Simulation summary

compound	symmetry	functional	remark	net magnetization [μB/atom]
rock-salt lanthanum monoantimonide	-	DFT-PBE	-	0.00
GaTeCl	Pnnm, no. 58	DFT (r2SCAN)	-	0.00
lithium palladium chloride Li2PdCl6	P-31m, no. 162	r2SCAN+rVV10	-	0.00
barium cerium nitride BaCeN2	P63/mmc, no. 194	r2SCAN+rVV10	-	0.00
LiH	Fm-3m	DFT (r2SCAN)	-	0.00
NaLaPo2	R-3m	r2SCAN+rVV10	-	0.00
ordered PtBr1.5Cl0.5	P21, no. 4	DFT (r2SCAN)	-	0.00
Cu2SO4 (dicopper sulfate)	Fddd, no. 70	r2SCAN+D4	-	0.00
gallium aluminum sulfide GaAlS3	R-3m, no. 166	r2SCAN+D4	-	0.00
magnesium osmium silicide MgOsSi	Pnma, no. 62	DFT-PBEsol	-	0.00
CuAl2-type iron distannide	-	DFT (r2SCAN)	-	0.00
Ta-Mo-Sn compound Ta2MoSn	Fm-3m, no. 225	r2SCAN+rVV10	-	0.00
zirconium nickel phosphide ZrNi4P2	P42/mnm, no. 136	DFT (r2SCAN)	-	0.00
Zr2Sn2C	P-3m1	DFT (r2SCAN)	-	0.00
Ra2Pt2H	P-6m2	DFT (r2SCAN)	-	0.00
AcCo2P2	I4/mmm	DFT (r2SCAN)	the magnetic order is undecided	0.00
ordered ScOI0.5Br0.5	C2/m, no. 12	HSE06+D3	-	0.00
Y2O2(SO4) (yttrium oxysulphate)	C2/c, no. 15	DFT (r2SCAN)	-	0.00
Hf2N (dihafnium nitride)	P-3m1, no. 164	DFT (r2SCAN)	-	0.00
lanthanum rhodium boride LaRh3B2	P6/mmm, no. 191	DFT-PBE	-	0.00
Ba-Ni-Sn compound BaNiSn3	I4mm, no. 107	r2SCAN+rVV10	-	0.00
lead hafnium tantalum oxide Pb4Hf2Ta2O13	Imm2, no. 44	r2SCAN+rVV10	-	0.00
strontium thorium antimonide SrThSb	P4/nmm, no. 129	r2SCAN+rVV10	-	0.00
barium rhenium osmium phosphide BaReOsP2	I-4m2, no. 119	DFT (r2SCAN)	-	0.00